Computed values

PtAu intermetallic [Pmmn] was studied in MACE-MPA-0 (machine-learned potential), where its E_form equals 0.05 eV per atom.
Within LAK, ordered AlAs0.25Sb0.75 [Pmm2] (remark: doubtful: it includes the strain energy of another functional's geometry) is found to have an E_form of -0.30 eV per atom.
aluminum tungsten oxide (Al2WO6) [P-31m] (-1.2% isotropic strain within the (0001) plane) was studied in DD-r²SCANH, where its calculated lowest direct bandgap equals 5.025 eV.
Within PET-OMAD-S (machine-learned potential), sodium thallium selenide (NaTlSe2) [P-6m2] is found to have an elastic stiffness constant C44 of 4.13 GPa, a ν (Hill average) of 0.392, a longitudinal sound speed in the polycrystalline material of 2.271 km s⁻¹, a transverse acoustic velocity v_T in polycrystalline form of 0.956 km s⁻¹ and a Debye temperature Θ_D from the average sound velocity of 105.6 K.
Within MACE-MPA-0 (machine-learned potential), sodium strontium lanthanum bromide (NaSrLaBr6) [P3] is found to have a volume per atom of 29.8 Å³ per atom.
Within DFT-LDA, aluminum vanadate [F-43m] is found to have a conduction-band effective mass of 2.98 m_0.
VFeRhPt intermetallic [Pmmm] (uniaxial strain ∥ [001]: +1%, transverse dimensions constant) was studied in r2SCAN meta-GGA (remark: doubtful), where its lowest optical phonon frequency at Γ (imaginary shown as negative) equals 112.6 cm-1.
Within mBEEF, vanadium palladium nitride (V2PdN) [P6_3/mmc] is found to have an E_form of -0.77 eV per atom.
Within PBEsol+D3(BJ), cesium silver chloride (Cs5AgCl4) [I4/mmm] is found to have a conduction-band effective mass of 0.33 m_0.
Al3GaAs3Sb [Cm] was studied in DFT (PBEsol) (remark: doubtful), where its orientationally averaged electronic relative permittivity ε_r,∞ equals 11.18 and its long-wavelength index of refraction (isotropic average) equals 3.344.
Within r2SCAN meta-GGA, MoNb [Fd-3m] is found to have a longitudinal sound speed in the polycrystalline material of 5.844 km s⁻¹, a transverse acoustic velocity v_T in polycrystalline form of 2.741 km s⁻¹ and a Debye temperature Θ_D from the average sound velocity of 359.8 K. When Nb0.5Mo0.5 (alloy, bcc, Im-3m) is measured, the Debye temperature is 380 K (calorimetric).
Within r2SCAN meta-GGA, AlGaB2N4 [Amm2] ((001) plane strained biaxially by -2.25%, remaining dimensions unchanged) is found to have a lowest optical phonon frequency at Γ (imaginary shown as negative) of 204.6 cm-1.